BaMn3O6 in C2/m was studied in r²SCAN+U, where its electrons per atom (filled shells, Ba 5p) equals 5.9, its band centre from the Fermi level (filled shells, Ba 5p) equals -11.18 eV, its electrons per atom (filled shells, Mn 3d) equals 4.9, its band centre from the Fermi level (filled shells, Mn 3d) equals -4.48 eV, its electrons per atom (filled shells, O 2p) equals 5.1 and its band centre from the Fermi level (filled shells, O 2p) equals -3.86 eV.